{"compound": "amorphous Al2O3 with 7.2 F per nm²", "system": "C atom (bonded to H, O and 2 C) of intact adsorbed iPrOH, coverage 0.90 per nm²", "method": "r²SCAN ΔSCF on r²SCAN+rVV10 geometries", "remark": "its lab check passed, but had no case like this; one small patch, and a learned potential made the glass; the surface is metastable, as it has a lower form", "BE(C 1s) relative to E_vac of the surface prior to adsorption (single-line experimental calibration) [eV]": 293.45}
{"compound": "silicon (100) surface (2×1) whose dimers each carry one hydrogen atom and one OH group, with all the groups on the same side of the row", "system": "C atom (in C12H33HfN4; bonded to 2 H, N and C; C-N 1.45 Å, C-C 1.53 Å; one of 3 alike) of reacted Hf(NEtMe)4 (turned into C12H33HfN4 (with H from the slab, on O)), coverage 0.42 per nm²", "method": "HSE06 ΔSCF on r²SCAN+rVV10 geometries", "remark": "its lab check passed, but had no case like this; other products may be lower", "BE(C 1s) relative to E_vac of the surface prior to adsorption (single-line experimental calibration) [eV]": 290.30}
{"compound": "distorted cubic TaN(100) without adsorbates", "system": "C atom (bonded to 2 H, C and S) of intact adsorbed EtSH, coverage 0.65 per nm²", "method": "RPBE ΔSCF on r²SCAN+rVV10 geometries", "remark": "its lab check passed, but had no case like this; the thin slab distorts; the surface is metastable, as it has a lower form; the slab is probably too thin, so it may be 0.4 eV off", "binding energy Eb of the carbon 1s level with respect to the Fermi energy after calibration to one experimental line [eV]": 286.19}
{"compound": "bare amorphous InGaZnO4", "system": "C atom (bonded to 3 F and C; C-F 1.33 to 1.39 Å, C-C 1.51 Å) of intact adsorbed hexafluoroacetylacetone (enol), coverage 0.86 per nm²", "method": "PBEsol ΔSCF on r²SCAN+rVV10 geometries", "remark": "its lab check passed, but had no case like this; one small patch, and a learned potential made the glass; at best metastable, as a reacted form is lower; a bond of the surface opens", "BE(C 1s) relative to E_vac of the surface prior to adsorption (single-line experimental calibration) [eV]": 297.88}
{"compound": "bare RuAl(110)", "system": "C atom (bonded to 3 H and C; one of 2 alike) of intact adsorbed AlMe2(OiPr), coverage 1.00 per nm²", "method": "r²SCAN ΔSCF on r²SCAN+rVV10 geometries", "remark": "its lab check passed, but had no case like this; at best metastable, as a reacted form is lower", "binding energy Eb of the carbon 1s level with respect to the Fermi energy after calibration to one experimental line [eV]": 284.63}
{"compound": "dried non-crystalline SiO2 with strained, surface-exposed Si and free OH at an areal density of 1.4 nm⁻²", "system": "C atom (in C7H6O; bonded to H, O and C, and to O of the surface) of reacted benzaldehyde (inserted into a surface Si-O bond), coverage 0.69 per nm²", "method": "HSE06 ΔSCF on r²SCAN+rVV10 geometries", "remark": "its lab check passed, but had no case like this; one small patch, and a learned potential made the glass; the surface is metastable, as it has a lower form; other products may be lower", "BE(C 1s) relative to E_vac of the surface prior to adsorption (single-line experimental calibration) [eV]": 293.94}
{"compound": "β-Si3N4(0001) surface with 6.0 NH2 and 6.0 NH groups per nm²", "system": "C atom (in C4H10Al; bonded to 2 H, C and Al; one of 2 alike) of the adsorbed product of the step N-H* + AlEt3 → N-AlEt2* + C2H6, coverage 0.67 per nm²", "method": "HSE06 ΔSCF on r²SCAN+rVV10 geometries", "remark": "its lab check passed, but had no case like this; the product may have lower forms", "BE(C 1s) relative to E_vac of the surface prior to adsorption (single-line experimental calibration) [eV]": 286.85}
{"compound": "OH-terminated m-ZrO2(-111) (4.5 bridging OH nm⁻²)", "system": "C atom (bonded to 2 C and N) of intact adsorbed aniline, coverage 0.75 per nm²", "method": "PBEsol ΔSCF on r²SCAN+rVV10 geometries", "remark": "its lab check passed, but had no case like this; a bond of the surface opens", "BE(C 1s) relative to E_vac of the surface prior to adsorption (single-line experimental calibration) [eV]": 290.60}
{"compound": "clean MgO(100)", "system": "C atom (bonded to H, 2 C and Zr; one of 5 alike) of intact adsorbed ZrCp(NMe2)3, coverage 0.71 per nm²", "method": "PBEsol ΔSCF on r²SCAN+rVV10 geometries", "remark": "its lab check passed, but had no case like this; a bond of the surface opens", "BE(C 1s) relative to E_vac of the surface prior to adsorption (single-line experimental calibration) [eV]": 289.03}
{"compound": "p(2×2)-O/Ir(111) (0.25 ML, fcc hollow)", "system": "C atom (in C5MoO5; bonded to O and Mo; C-O 1.14 Å, C-Mo 2.00 Å; one of 2 alike) of reacted Mo(CO)6 (split into C5MoO5 (on Ir and O) and CO (on Ir)), coverage 0.98 per nm²", "method": "RPBE ΔSCF on r²SCAN+rVV10 geometries", "remark": "its lab check passed, but had no case like this; other products may be lower", "binding energy Eb of the carbon 1s level with respect to the Fermi energy after calibration to one experimental line [eV]": 285.53}
{"compound": "Co(0001) (clean surface)", "system": "C atom (in C2H6Si; bonded to 3 H and Si; one of 2 alike) of reacted SiMe3Cl (split into C2H6Si (on Co), CH3 (on Co) and Cl (on Co)), coverage 1.19 per nm²", "method": "PBEsol ΔSCF on r²SCAN+rVV10 geometries", "remark": "its lab check passed, but had no case like this; other products may be lower", "binding energy Eb of the carbon 1s level with respect to the Fermi energy after calibration to one experimental line [eV]": 283.78}
{"compound": "O-precovered Ru(0001) (0.25 ML, hcp sites, 2×2)", "system": "C atom (bonded to 2 H, N and C; C-N 1.48 Å, C-C 1.54 Å) of intact adsorbed trimethyl(pyrrolidino)silane, coverage 0.99 per nm²", "method": "r²SCAN ΔSCF on r²SCAN+rVV10 geometries", "remark": "its lab check passed, but had no case like this; the hole is probably overscreened in this small cell", "binding energy Eb of the carbon 1s level with respect to the Fermi energy after calibration to one experimental line [eV]": 285.46}
{"compound": "hydroxylated monoclinic HfO2(001), with 7.6 bridging OH per nm²", "system": "C atom (in C6H17HfN2O; bonded to 3 H and C; one of 2 alike) of the adsorbed product of the step O-Hf(NEtMe)3* + H2O → O-Hf(NEtMe)2(OH)* + HNEtMe (earlier: Hf(NEtMe)4 binds at O-H and loses NEtMe as HNEtMe), coverage 0.95 per nm²", "method": "r²SCAN ΔSCF on r²SCAN+rVV10 geometries", "remark": "its lab check passed, but had no case like this; the product may have lower forms", "BE(C 1s) relative to E_vac of the surface prior to adsorption (single-line experimental calibration) [eV]": 289.54}
{"compound": "clean NiAl(110)", "system": "C atom (bonded to H, O and 2 C) of intact adsorbed AlMe2(OiPr), coverage 1.08 per nm²", "method": "PBEsol ΔSCF on r²SCAN+rVV10 geometries", "remark": "its lab check passed, but had no case like this", "binding energy Eb of the carbon 1s level with respect to the Fermi energy after calibration to one experimental line [eV]": 286.12}
{"compound": "gaseous methyl isocyanide (CNMe)", "system": "C atom (bonded to 3 H and N), isolated molecule", "method": "RPBE ΔSCF on r²SCAN+rVV10 geometries", "C 1s ionization potential (IP, relative to vacuum, aligned to one experimental line) [eV]": 293.28, "C 1s binding energy shift relative to C bonded to 4 H in gas-phase CH4 [eV]": 2.44}
{"compound": "bare W(110)", "system": "C atom (bonded to 3 H and C) of intact adsorbed EtCOOH, coverage 0.88 per nm²", "method": "r²SCAN ΔSCF on r²SCAN+rVV10 geometries", "remark": "its lab check passed, but had no case like this", "binding energy Eb of the carbon 1s level with respect to the Fermi energy after calibration to one experimental line [eV]": 284.58}